Simulation summary

MoCu8Tl23Br48 in P1, #1
functional: r²SCAN+U+rVV10
mass per unit volume: 6.35 g/cm^3
energy above the lowest-energy combination of other phases: 30 meV atom⁻¹

CdLi2GeO4 in Pc, #7
functional: r2SCAN
total magnetic moment per atom: 0.00 μB/atom